DFT results

| Compound | Space group | Case | Method | Result | experimental value |
|---|---|---|---|---|---|
| ErCr5Si3 | Cmcm, No. 63 | - | PBE | lattice constant a 4.055 Å; lattice constant b 11.45 Å; lattice constant c 11.06 Å | - |
| trigonal Ge2Bi2Te5 | - | -0.8% equibiaxial strain in (0001) | r²SCAN+rVV10 | lattice constant a 4.270 Å; lattice constant c 17.62 Å; density 7.168 g/cm³; mean distance to the nearest neighbour 3.004 Å; shortest distance from Bi to its first shell of neighbours 3.038 Å; longest distance from Bi to its first shell of neighbours 3.259 Å | unstrained Ge2Bi2Te5 (trigonal, P-3m1): a = 4.286, c = 17.35 Å, density 7.17 g/cm³ (293 K, from X-ray cell) |
| HfZr3Co4 | Pmmm | - | PBEsol | lattice constant a 3.127 Å; lattice constant b 4.413 Å; lattice constant c 8.884 Å; density 9.319 g/cm³; mean distance to the nearest neighbour 2.689 Å | - |
| Sc3IrRhPb | I4/mmm | I4/mmm order with 100% unlike pairs | r2SCAN | lattice constant a 4.509 Å; lattice constant c 22.94 Å; density 9.076 g/cm³; mean distance to the nearest neighbour 2.839 Å | - |